First-principles data

## clean (010) surface of β-Ga2O3, surface Ga atom (bonded to 3 O, and to Cl of the adsorbate; level with the adsorbate-free surface's top heavy atom; one of 2 alike) beside intact adsorbed HfCl4, coverage 0.73 per nm²
HSE06 ΔSCF on r²SCAN+rVV10 geometries results
remark: its lab check passed, but had no case like this; the surface is metastable, as it has a lower form; at best metastable, as a reacted form is lower; a bond of the surface opens
XPS chemical shift of Ga 2p3/2 from the substrate component: 0.74 eV